Li2MgZrSe4 (No. 10)
functional: DFT (PBEsol)
Debye temperature ΘD from the average sound velocity: 310.8 K

CuZn2P2O8 (P-1), (001) surface, 18.4 Å film
functional: r2SCAN+D3(BJ)
total magnetic moment per atom: 0.08 Bohr magnetons per atom